CCCC* dissociation into CCC* and C* on the Si-terminated IrSi(011) surface (lattice parameters b < a < c)
functional: RPBE//rev-vdW-DF2
remark: the barrier may be too low, as DFT didn't follow the whole path
intrinsic activation energy of the surface step, from the adsorbed reactant: 1.85 eV

AlClI2_ad → AlI2_ad + Cl_ad on Al-terminated γ-TiAl (110)
functional: rev-vdW-DF2
remark: this method missed its lab check
intrinsic activation energy of the surface step, from the adsorbed reactant: 0.16 eV
TS energy vs. gas-phase reactant: -2.07 eV

surface reaction HBr(ads) → Br(ads) + H(ads) on Mo(111)
functional: r2SCAN+rVV10//rev-vdW-DF2
remark: the same calculation in rev-vdW-DF2 missed its lab check; the saddle is mainly another motion than the bond's breaking
intrinsic activation energy of the surface step, from the adsorbed reactant: 0.03 eV
TS energy vs. gas-phase reactant: -0.48 eV

the reaction CH3* → CH2* + H* on Ni(111)
functional: r2SCAN+rVV10//rev-vdW-DF2
remark: the same calculation in rev-vdW-DF2 missed its lab check
intrinsic activation energy of the surface step, from the adsorbed reactant: 0.74 eV

the reaction CH2OH* → CHOH* + H* on Al-terminated Al3Ta(110)
functional: rev-vdW-DF2
remark: this method missed its lab check
intrinsic activation energy of the surface step, from the adsorbed reactant: 1.55 eV

surface reaction Mo(NH3)(CO)3(ads) → Mo(NH3)(CO)2(ads) + CO(ads) on Mo/N-terminated β-Mo2N(001)
functional: r2SCAN+rVV10//rev-vdW-DF2
remark: the same calculation in rev-vdW-DF2 missed its lab check; only an estimate, as no saddle converged
intrinsic activation energy of the surface step, from the adsorbed reactant: 0.23 eV

CH3Cl* → CH3* + Cl* on the Si-terminated NiSi2(111) surface
functional: RPBE//rev-vdW-DF2
remark: the reactant is unbound in this method, so this means little
intrinsic activation energy of the surface step, from the adsorbed reactant: 1.07 eV

CH2NH_ad → CHNH_ad + H_ad on RhSi(011) (MnP-type, Si-terminated, axes b < a < c)
functional: rev-vdW-DF2
remark: this method missed its lab check
intrinsic activation energy of the surface step, from the adsorbed reactant: 0.70 eV
TS energy vs. gas-phase reactant: -0.80 eV

cyclo[CH2CH2CH2CHCH]* → cyclo[CH2CH2CHCHCH]* + H* on Si-terminated C54-TiSi2(111)
functional: optB88-vdW//rev-vdW-DF2
remark: the same calculation in rev-vdW-DF2 missed its lab check
intrinsic activation energy of the surface step, from the adsorbed reactant: 1.05 eV
TS energy vs. gas-phase reactant: 0.29 eV

the reaction SiFI* → SiF* + I* on Si-terminated tetragonal MoSi2(112)
functional: r2SCAN+rVV10//rev-vdW-DF2
remark: the same calculation in rev-vdW-DF2 missed its lab check
intrinsic activation energy of the surface step, from the adsorbed reactant: 0.10 eV

surface dissociation step IrCl(CO)2* + * → Ir(CO)2* + Cl* on Al/Ir-terminated IrAl(110)
functional: r2SCAN+rVV10//rev-vdW-DF2
remark: the same calculation in rev-vdW-DF2 missed its lab check
intrinsic activation energy of the surface step, from the adsorbed reactant: 0.35 eV

reaction Ta(HN(CH3)2)(N(CH3)2)(NH)* → Ta(N(CH3)2)(NH)* + HN(CH3)2* on N-terminated ε-TaN(10-11)
functional: rev-vdW-DF2
remark: this method missed its lab check
intrinsic activation energy of the surface step, from the adsorbed reactant: 1.29 eV

reaction iPr-amd* → CH3CH(CH3)NC(CH2)NCH(CH3)CH3* + H* on Ni/Si-terminated NiSi(111), iPr-amd: N,N'-diisopropylacetamidinate
functional: rev-vdW-DF2
remark: this method missed its lab check
intrinsic activation energy of the surface step, from the adsorbed reactant: 1.34 eV

the reaction SiHCl* → SiH* + Cl* on Ni-terminated δ-Ni2Si(100) (axes b < a < c)
functional: rev-vdW-DF2
remark: this method missed its lab check
intrinsic activation energy of the surface step, from the adsorbed reactant: 0.24 eV

the reaction HCOOH* → COOH* + H* on Co(0001)
functional: RPBE//rev-vdW-DF2
remark: the barrier may be far too high, as the path may not begin at the reactant's lowest pose
intrinsic activation energy of the surface step, from the adsorbed reactant: 0.71 eV
TS energy vs. gas-phase reactant: 0.67 eV

reaction (Cp)* → CHCHCHCHCH* on Si-terminated NbSi2(10-12)
functional: optB88-vdW//rev-vdW-DF2
remark: the same calculation in rev-vdW-DF2 missed its lab check
intrinsic activation energy of the surface step, from the adsorbed reactant: 1.32 eV